crystal & space group & method & K$_0$ [GPa] \\
\hline
In$_3$PdMg$_6$ & P4/mmm & r2SCAN+rVV10 & 53 \\
GaNiLa & P2$_1$/c & r²SCAN & 65 \\